Computed values

At the r²SCAN+rVV10 level, a surface Ir atom (bonded to 12 Ir; 2.2 Å below the surface's top heavy atom; one of 16 alike) of bare Ir(111) shows a minimum bond distance r_min(Ir–Ir) of 2.68 Å and a longest Ir-Ir bond distance of 2.71 Å.